First-principles data

With rVV10, we obtain for HgAlSBr (No. 156) an electron band mass of 0.25 m₀.
Calculations on Sc₂InYN₄ (No. 10) with DFT-PBEsol yield an electron band mass of 0.27 m₀.
With r2SCAN+rVV10, we obtain for LiMgTlO₃ (No. 44) an electron band mass of 0.26 m₀.
Calculations on BaGa₂PbO₆ (No. 148) with DFT-PBEsol yield an electron band mass of 0.37 m₀.